{"compound": "CsZnTh2SbTe4", "space_group": "I4/mcm, #140", "method": "HSE06", "computed Eg [eV]": 0.00}
{"compound": "Na2O", "space_group": "Fm-3m, #225", "method": "HSE06", "computed Eg [eV]": 3.50}